First-principles data

| formula | functional | remark | Schottky barrier height for electrons [eV] | Schottky barrier height for holes [eV] |
|---|---|---|---|---|
| NbN(100) (Fm-3m) contact to CsBr(110) (Pm-3m), fit 2 | r2SCAN+rVV10 with HSE06 band edges | this method failed a lab check: a barrier's change between two metals on one substrate | 1.59 | 3.98 |